InGa$_{5}$Sb$_{6}$ in P3m1, no. 156 by GGA-PBEsol -> frequency of the lowest Γ-point optical mode (negative values denote imaginary frequencies) 26.10 cm^-1
Ta$_{2}$CdCl$_{6}$ in C2/m, no. 12 by rVV10 (remark: doubtful) -> near-Fermi-level density of states (DOS, window half-width ≈ 0.2 eV) 0.332 states/eV per atom
Zr$_{2}$Ti$_{4}$CuAgN$_{2}$ in I4/mmm, no. 139 by HSE06 hybrid DFT -> transverse sound velocity v$_{t}$ of the polycrystalline aggregate 4.068 km s⁻¹, θ$_{D}$ from elastic constants 546.5 K
CsKSe in R$\bar{3}$m, no. 166 by PET-OMat-S (machine-learned potential) -> frequency of the lowest Γ-point optical mode (negative values denote imaginary frequencies) 38.07 cm^-1
antiperovskite Mn3PtN in Pm-3m, on the lattice of Mn3CuN by GGA-PBEsol -> theoretical E$_{g}$ 0.00 eV
TaNi6Ga in P4/mmm by r2SCAN meta-GGA -> E$_{f}$ -0.34 eV atom⁻¹
PbLaS2F in P4/nmm by r2SCAN meta-GGA (remark: without LO-TO splitting) -> highest-frequency Γ mode without LO–TO splitting 362 cm^-1
B2 ScAl in Pm-3m by GGA-PBEsol -> average volume per atom 18.7 A^3/atom
Cr$_{6}$S in P$\bar{3}$1m, no. 162 by GAM -> average volume per atom 12.1 A^3/atom
Sr$_{4}$P$_{2}$ClBr in P2/m, no. 10 by GAM -> Voigt–Reuss–Hill shear modulus 18.13 GPa, E$_{VRH}$ 45.36 GPa, Voigt-Reuss-Hill Poisson ratio ν$_{VRH}$ 0.251, polycrystalline longitudinal sound velocity 3.990 km s⁻¹, transverse sound velocity v$_{t}$ of the polycrystalline aggregate 2.301 km s⁻¹
K$_{2}$CaCdP$_{2}$ in P$\bar{4}$m2, no. 115 by GGA-PBEsol -> conduction-band effective mass 0.15 m₀
CdMg3Se4 in R-3m by r2SCAN meta-GGA -> total (electronic + ionic) dielectric constant 20.9
TaMo$_{5}$ in Cmmm, no. 65 by OFR2 -> near-Fermi-level density of states (DOS, window half-width ≈ 0.2 eV) 0.498 states/eV per atom
MgRuSn in Pmmm by PET-OMat-S (machine-learned potential) -> E$_{f}$ -0.14 eV atom⁻¹
TiPtAuAg in I$\bar{4}$m2, no. 119 by MS2 -> near-Fermi-level density of states (DOS, window half-width ≈ 0.2 eV) 0.649 states/eV per atom, Fermi velocity averaged over the Fermi surface 1.987 10⁵ m/s
Sr2IrNiO6 in I4/m by r2SCAN meta-GGA -> net magnetization 0.50 μB per atom
Pd$_{2}$Ag$_{2}$Al in I4/mmm, no. 139, +4.5% [100]/[001] shear strain by r2SCAN meta-GGA -> avg. NN distance r$_{NN}$ 2.660 Å, minimum first-shell coordination distance d$_{min}$ of Pd 2.547 Å, distance from palladium to the furthest atom in its first coordination sphere 3.077 Å
KCu3SSe in P3m1 by HSE06 hybrid DFT -> frequency of the lowest Γ-point optical mode (negative values denote imaginary frequencies) 65.93 cm^-1
ZrZnCu in P$\bar{6}$m2, no. 187 by MS-PBEl -> E$_{f}$ -0.26 eV atom⁻¹
In3Al2P2Sb3 in R3m by r2SCAN meta-GGA -> average volume per atom 28.9 A^3/atom
Rb$_{2}$HfCl$_{4}$Br$_{2}$ in I4/m, no. 87 by LDA (VWN) -> theoretical E$_{g}$ 3.54 eV
KNaZnTe2 in I-4m2 by GGA-PBEsol (remark: doubtful) -> orientationally averaged electronic relative permittivity ε$_{r}$,∞ 6.857, long-wavelength refractive index n$_{∞}$ averaged over polarisation directions 2.619
Sn$_{2}$GeSi in Fmm2, no. 42, under biaxial strain of -0.5% in the (100) plane by GFN1-xTB (tight binding) (remark: doubtful: it relaxed to a cell whose proportions differ from the given one's by over 8%) -> E$_{strained}$ − E$_{unstrained}$ 0.096 meV atom⁻¹, average in-plane normal stress (+ tensile, − compressive) -0.163 GPa
TiIr2Cu in P4/mmm by r2SCAN meta-GGA -> E$_{f}$ -0.57 eV atom⁻¹
L12 PtAu$_{3}$ in Pm$\bar{3}$m, no. 221 by PET-OMAD-S (machine-learned potential) -> frequency of the highest optical mode at Γ in the computed cell 167.8 cm^-1
BeCdO2 in I-42d, at 4.5 GPa by r2SCAN meta-GGA -> a-axis length 4.657 Å, c-axis lattice parameter 7.477 Å, density 6.285 g/cm3, avg. NN distance r$_{NN}$ 1.788 Å, minimum first-shell coordination distance d$_{min}$ of Be 1.646 Å, distance from beryllium to the furthest atom in its first coordination sphere 1.646 Å
Zn$_{9}$Al$_{2}$Ga in P$\bar{1}$, no. 2 by PET-OMat-S (machine-learned potential) -> incompressibility 61 GPa
Ti$_{4}$IrZn$_{3}$ in P4/mmm, no. 123 by GGA-PBEsol (remark: without LO-TO splitting) -> highest-frequency Γ mode without LO–TO splitting 299 cm^-1
Sc2HfCu in P4/mmm by GGA-PBEsol -> a-axis length 3.133 Å, c-axis lattice parameter 7.872 Å, density 7.133 g/cm3, avg. NN distance r$_{NN}$ 2.878 Å
TiNbPt$_{6}$ in P4/mmm, no. 123 by OFR2 -> average volume per atom 15.2 A^3/atom
SrTiO3 in R3c by r²SCAN+D3(BJ) -> theoretical E$_{g}$ 2.45 eV [experiment: SrTiO3 (cubic perovskite): band gap = 3.25 eV (indirect)]
PdPtZn10 in C2/m by DFT-LDA -> average volume per atom 13.0 A^3/atom